DFT results

r2SCAN meta-GGA run on RuTi in Pm-3m, vacancy-assisted Sc migration, from substitutional Sc on the Ru sublattice plus an Ru vacancy, the most stable pair having Sc on an Ti site (remark: a structure wasn't relaxed in its final electronic state) finished: QTAIM charge of Sc in the ground-state configuration = 1.45 e, m_Sc, lowest-energy state = 0.08 μB, defect-induced volume change upon relaxation, lowest-energy state = 4.1 Å³, nearest scandium-ruthenium separation in the lowest-energy state = 2.67 Å, nearest scandium-titanium separation in the lowest-energy state = 2.85 Å
r2SCAN meta-GGA run on HfO₄Zr in Pc, Y–Sc complex (Y_Zr–Sc_Hf), polar orthorhombic phase, Hf and Zr in alternate (001) planes, charge 0, atom: Sc with 7 O at 2.08 to 2.26 Å, part of the defect finished: ground-state partial charge on scandium from Bader analysis = 2.11 e
r2SCAN meta-GGA run on w-AlN, vacancy–Sc complex (V_N–Sc_Al), charge +1, atom: Sc with 4 N at 2.02 to 2.88 Å, part of the defect (remark: leaves out electrons in basins with no nucleus) finished: ground-state partial charge on scandium from Bader analysis = 1.76 e
r2SCAN meta-GGA run on MoSi2 in I4/mmm, Sc on Si's site finished: Bader charge on Sc = 1.44 e, Sc magnetic moment = 0 μB, relaxation volume = 9.2 Å³, shortest Sc-Si interatomic distance = 2.65 Å, shortest Sc-Mo interatomic distance = 2.68 Å